{"compound": "Cl-decorated O vacancy near the interface of amorphous SiO2 on amorphous InGaZnO4", "system": "0.7 Å deep in a-InGaZnO4, measured from interface 2", "method": "HISS", "remark": "one site in one model; a lower structure may be missing; not checked against measurements", "passivation reaction energy referenced to Cl2 molecules, with the Fermi level at mid-gap of amorphous InGaZnO4 (negative = exothermic) [eV]": 0.38, "ΔE_pass for HCl → passivated defect + 1/2 H2, EF at midgap of a-InGaZnO4 (negative = exothermic) [eV]": 1.40}